Calculated properties

pristine Ru(0001), intact adsorbed HCHO, adsorbate coverage of 0.99 per nm² by r2SCAN on r2SCAN+rVV10 geometries -> work function after adsorption 4.90 eV
pristine Mo(110), reacted ClF3 (split into Cl (on Mo) and 3 × F (on Mo)), adsorbate coverage of 0.89 per nm² by r2SCAN on r2SCAN+rVV10 geometries (remark: other products may be lower) -> work function after adsorption 4.60 eV